| compound | system | functional | remark | result |
|---|---|---|---|---|
| gaseous Mo(NtBu)2Me⁻ | singlet, anion of: bis(tert-butylimido)(methyl)molybdenum | ωB97M-V//ωB97X-D3(BJ) | a ground state's spin is unsure | electronic energy of the triplet relative to the singlet 0.09 eV |
| gaseous Ru(NH2)3⁻ | singlet, anion of: triamidoruthenium | PBE0-D3(BJ)//ωB97X-D3(BJ) | - | electronic energy of the triplet relative to the singlet 0.63 eV |
| gaseous Pd(O2CH)⁺ | singlet, cation of: (formato)palladium | ωB97M-V//ωB97X-D3(BJ) | - | electronic energy of the triplet relative to the singlet 0.33 eV |
| gaseous WF3⁺ | singlet, cation of: tungsten trifluoride | PBE0-D3(BJ)//ωB97X-D3(BJ) | a ground state's spin is unsure | electronic energy of the triplet relative to the singlet -0.09 eV |
| gaseous MoCp2Cl⁺ | singlet, cation of: chlorobis(cyclopentadienyl)molybdenum | r2SCAN-D4//ωB97X-D3(BJ) | a ground state's spin is unsure | electronic energy of the triplet relative to the singlet -0.02 eV |
| gaseous Mo(O)Et⁺ | singlet, rearranged, cation of: ethyloxomolybdenum | ωB97M-V//ωB97X-D3(BJ) | a ground state's spin is unsure | electronic energy of the triplet relative to the singlet 0.09 eV |
| gaseous TaS2⁻ | singlet, anion of: tantalum disulfide | ωB97M-V//ωB97X-D3(BJ) | spin-contaminated | electronic energy of the triplet relative to the singlet 0.26 eV |
| gaseous Zn(NHMe)⁺ | singlet, cation of: (methylamido)zinc | r2SCAN-D4//ωB97X-D3(BJ) | a ground state's spin is unsure; the ion is at best metastable | electronic energy of the triplet relative to the singlet 0.06 eV |
| gaseous IrOI | name: iodooxoiridium | B2GP-PLYP-D3(BJ)//ωB97X-D3(BJ) | a ground state's spin is unsure | electronic energy of the triplet relative to the singlet 0.04 eV |
| gaseous MoCp2F⁺ | singlet, cation of: bis(cyclopentadienyl)fluoromolybdenum | B2GP-PLYP-D3(BJ)//ωB97X-D3(BJ) | - | electronic energy of the triplet relative to the singlet 0.26 eV |
| gaseous Co(CO)3⁻ | singlet, anion of: tricarbonylcobalt | ωB97M-V//ωB97X-D3(BJ) | - | electronic energy of the triplet relative to the singlet 0.32 eV |
| gaseous NHF⁺ | singlet, cation of: fluorohydridonitrogen | B2GP-PLYP-D3(BJ)//ωB97X-D3(BJ) | a ground state's spin is unsure | electronic energy of the triplet relative to the singlet 0.08 eV |
| gaseous ZrMeCl2⁻ | singlet, anion of: dichloro(methyl)zirconium | r2SCAN-D4//ωB97X-D3(BJ) | a ground state's spin is unsure | electronic energy of the triplet relative to the singlet 0.03 eV |
| gaseous Sc(NH2)2⁻ | singlet, anion of: diamidoscandium | PBE0-D3(BJ)//ωB97X-D3(BJ) | - | electronic energy of the triplet relative to the singlet 0.45 eV |
| gaseous OsOCl⁻ | singlet, anion of: chlorooxoosmium | PBE0-D3(BJ)//ωB97X-D3(BJ) | - | electronic energy of the triplet relative to the singlet 0.22 eV; electronic energy of the quintet relative to the singlet 0.51 eV |
| gaseous VI4⁺ | singlet, cation of: vanadium tetraiodide | B2GP-PLYP-D3(BJ)//ωB97X-D3(BJ) | - | electronic energy of the triplet relative to the singlet 1.98 eV |